DFT results

According to r2SCAN+rVV10 shifted to the HSE06 gap, AuAgRbBr6 (space group P1, no. 1) has a refractive index n (λ → ∞) of 2.38, a high-frequency dielectric constant ε_∞ of 5.64, an index of refraction n for 589 nm light of 2.36, a Δn (long-wavelength limit) of 0.866, a birefringence at 589 nm of 0.951 and a direct-transition absorption onset at α = 1 × 10⁴ cm⁻¹ of 1.37 eV. According to r2SCAN shifted to the HSE06 gap, BaTiO3 (space group C2221) has a refractive index n (λ → ∞) of 2.19, a high-frequency dielectric constant ε_∞ of 4.79, an index of refraction n for 589 nm light of 2.26, a Δn (long-wavelength limit) of 0.062, a birefringence at 589 nm of 0.074 and an Abbe number of 22. Experimentally, BaTiO3 (P4mm) has an electronic permittivity of 5.76 (square of refractive index) and a size of the birefringence of 0.07 (single crystal). Experimentally, BaTiO3 (phase not stated) has a refractive index of 2.4 (single crystal, at 589 nm, described as isotropic). At the r2SCAN+U shifted to the HSE06 gap level, CrMnAgCl6 (space group P-31c, no. 163) shows a refractive index n (λ → ∞) of 1.97, a high-frequency dielectric constant ε_∞ of 3.89, an index of refraction n for 589 nm light of 2.06, a Δn (long-wavelength limit) of 0.011, a birefringence at 589 nm of 0.007 and an Abbe number of 12. According to r2SCAN+rVV10 shifted to the HSE06 gap, HgAsF7 (space group P2_1/c, no. 14) has a refractive index n (λ → ∞) of 1.53, a high-frequency dielectric constant ε_∞ of 2.33, an index of refraction n for 589 nm light of 1.54, a Δn (long-wavelength limit) of 0.067, a birefringence at 589 nm of 0.073 and an Abbe number of 55. According to r2SCAN+U shifted to the HSE06 gap, ZrNiLi2O4 (space group I-4m2, no. 119) has a refractive index n (λ → ∞) of 2.01, a high-frequency dielectric constant ε_∞ of 4.03, an index of refraction n for 589 nm light of 2.05, a Δn (long-wavelength limit) of 0.025, a birefringence at 589 nm of 0.021 and an Abbe number of 33. According to r2SCAN+rVV10 shifted to the HSE06 gap, K3PS3 (space group P2_13, no. 198) has a refractive index n (λ → ∞) of 1.93, a high-frequency dielectric constant ε_∞ of 3.74, an index of refraction n for 589 nm light of 2.01, an Abbe number of 17, a direct-transition absorption onset at α = 1 × 10⁴ cm⁻¹ of 3.68 eV and a calculated absorption edge offset above E_g of 0.11 eV. According to r2SCAN shifted to the HSE06 gap, Ru2YbO6 (space group P-31m, no. 162) has a refractive index n (λ → ∞) of 3.62, a high-frequency dielectric constant ε_∞ of 13.1, an index of refraction n for 589 nm light of 2.73, a Δn (long-wavelength limit) of 1.326, a birefringence at 589 nm of 1.452 and a direct-transition absorption onset at α = 1 × 10⁴ cm⁻¹ of 1.02 eV. According to r2SCAN+rVV10 shifted to the HSE06 gap, AlGeI (space group Cmcm, no. 63) has a refractive index n (λ → ∞) of 2.73, a high-frequency dielectric constant ε_∞ of 7.44, an index of refraction n for 589 nm light of 3.10, a Δn (long-wavelength limit) of 0.105, a birefringence at 589 nm of 0.396 and a direct-transition absorption onset at α = 1 × 10⁴ cm⁻¹ of 2.17 eV.